DFT results

## MgPbF₆ in R3̄, no. 148, Bi substituting for Pb, 1 of 4 replaced
TM results
remark: doubtful: it includes the strain energy of another functional's geometry
energy of substitution: -0.37 eV

## TiAl3-type Pd3In in I4/mmm, Sn substituting for Pd (site 2 of 2), 1 in 24
BEEF-vdW results
remark: doubtful: it includes the strain energy of another functional's geometry
energy of substitution: 0.26 eV

## Mg₃Zn₃S₄Te₂ in P3m1, no. 156, Br substituting for S (site 2 of 4), 1 of 12 replaced
r2SCAN results
remark: doubtful
energy of substitution: 1.25 eV

## Ge2O3, Se substituting for O in a sheet, 1 in 18
HSE06 results
remark: doubtful: it includes the strain energy of another functional's geometry
energy of substitution: 3.42 eV

## ZrIrP in Pnma, S substituting for P, 1 in 8
MACE-MPA-0 (machine-learned potential) results
energy of substitution: 1.11 eV

## RhNbSe₂Te₂ in Pm, no. 6, Cl substituting for Se (next to 2 Nb and 1 Rh), 1 of 8 replaced
PET-OMat-S (machine-learned potential) results
remark: doubtful: it includes the strain energy of another functional's geometry
energy of substitution: -0.19 eV

## hexagonal GeSb₄Te₇, Cd substituting for Sb (site 1 of 2), 1 of 16 replaced
mBEEF results
remark: doubtful: it includes the strain energy of another functional's geometry
energy of substitution: -0.22 eV

## Ta3Al2C in P4132, F substituting for C, 1 in 4
r2SCAN results
energy of substitution: 0.50 eV

## Sc₄BiS₂ in P2₁/m, no. 11, Pb substituting for Bi, 1 of 4 replaced
PET-MAD-S 1.6 (machine-learned potential) results
energy of substitution: 0.50 eV

## HgZnTe2 in P63mc, Al substituting for Zn, 1 in 8
LDA results
remark: doubtful
energy of substitution: 0.63 eV

## wolframite-type MgWO4 in P2/c, Na substituting for Mg, 1 in 4
PBEsol results
energy of substitution: 4.38 eV

## Au₅CuBi in P4/mmm, no. 123, Ni substituting for Cu, 1 of 4 replaced
rMS-RPBEl results
remark: doubtful: it includes the strain energy of another functional's geometry
energy of substitution: 0.46 eV

## Ba₂PtPdGa₆ in R3̄m, no. 166, Hg substituting for Ga, 1 of 18 replaced
PBEsol results
energy of substitution: 0.29 eV

## In₂Ga₅Sb₇ in I4̄m2, no. 119, B substituting for Ga (site 2 of 3), 1 of 10 replaced
SevenNet-l3i5 (machine-learned potential) results
energy of substitution: 1.79 eV

## Sc₄AsSb₃ in Cmmm, no. 65, Se substituting for As, 1 of 4 replaced
PBEsol results
energy of substitution: -0.84 eV

## YAG (Y3Al5O12) in Ia-3d, Zr substituting for Y, 1 in 12
r2SCAN results
energy of substitution: 2.23 eV